DFT results

## S1 Zr3 (I-4)
DFT-r2SCAN results
density of states N(E) averaged over approximately E$_F$ ± 0.4 eV: 0.735 states/eV per atom

## Nb4AlGeC2 (P-6m2), neutral Nb-on-Ge antisite, 32-atom cell
BEEF-vdW results
density of states N(E) averaged over approximately E$_F$ ± 0.4 eV: 0.429 states/eV per atom

## Ga2 Hf5 N3 (R-3m), neutral Ga antisite on the N site (site 1 of 2), 40-site supercell
DFT-PBEsol results
density of states N(E) averaged over approximately E$_F$ ± 0.4 eV: 0.365 states/eV per atom

## Al2 Co2 Ir1 Rh1 Ti2 (P-4m2), Hf-on-Ti substitution, 1-in-8 replacement
DFT-r2SCAN results
density of states N(E) averaged over approximately E$_F$ ± 0.4 eV: 0.298 states/eV per atom
electron spin polarization in an energy window around E$_F$: 95.58 %
total magnetization of the cell: 8 μB
max. atomic spin moment m$_s$: 1.286 μB

## Ba1 Pt2 Zn2 (I4/mmm), La-on-Ba substitution, 1-in-5 replacement
TM results
density of states N(E) averaged over approximately E$_F$ ± 0.4 eV: 0.405 states/eV per atom

## ZrVAg (P4/nmm), W substituting for V, 1 in 8
DFT-PBEsol results
density of states N(E) averaged over approximately E$_F$ ± 0.4 eV: 0.863 states/eV per atom

## In3 La10 Sb3 (P-62m)
DFT-r2SCAN results
density of states N(E) averaged over approximately E$_F$ ± 0.4 eV: 1.035 states/eV per atom

## Au5Cu2InSn8 (P-1), Pd substituting for Cu, 1 in 4
DFT-PBEsol results
density of states N(E) averaged over approximately E$_F$ ± 0.4 eV: 0.379 states/eV per atom

## Ge1 Ni2 Rh1 Sc3 Si2 (Pm)
DFT-PBEsol results
density of states N(E) averaged over approximately E$_F$ ± 0.4 eV: 0.519 states/eV per atom
energy of mixing ΔE$_{mix}$ (reference states: Sc$_3$RhNi$_2$Ge$_3$ and Sc$_3$RhNi$_2$Si$_3$, both in space group Amm2): -11.16 meV atom⁻¹

## Ti2C (Fd-3m), Ba substituting for Ti, 12.5% Ba
DFT-PBEsol results
density of states N(E) averaged over approximately E$_F$ ± 0.4 eV: 0.705 states/eV per atom

## ordered TiTa$_{0.75}$Nb$_{0.25}$C$_2$ (C2/m), P-on-C substitution (site 2 of 4), 6.25% P doping
DFT-r2SCAN results
density of states N(E) averaged over approximately E$_F$ ± 0.4 eV: 0.311 states/eV per atom

## Au2Ag7InSn2 (Amm2), neutral Ag vacancy (next to 8 Ag and 4 Au), 36-atom cell
vdW-DF results
remark: doubtful
density of states N(E) averaged over approximately E$_F$ ± 0.4 eV: 0.291 states/eV per atom

## MoVSe4 (Pmma), neutral Mo vacancy, 24-atom cell
rVV10 results
density of states N(E) averaged over approximately E$_F$ ± 0.4 eV: 0.562 states/eV per atom
electron spin polarization in an energy window around E$_F$: -3.37 %
total magnetization of the cell: 0.708 μB
max. atomic spin moment m$_s$: 0.315 μB

## La8GeSe4S3 (R-3m), neutral Se vacancy (site 1 of 2), 32-atom cell
DFT-r2SCAN results
density of states N(E) averaged over approximately E$_F$ ± 0.4 eV: 0.534 states/eV per atom

## Rh2 Ti2 Y1 (I4/mmm), neutral Ti antisite on the Rh site, 25-site supercell
DFT-PBEsol results
density of states N(E) averaged over approximately E$_F$ ± 0.4 eV: 0.949 states/eV per atom

## Ag3 Cu2 (I4/mmm), Li-on-Cu substitution, 1-in-10 replacement
DFT-PBEsol results
remark: doubtful
density of states N(E) averaged over approximately E$_F$ ± 0.4 eV: 0.255 states/eV per atom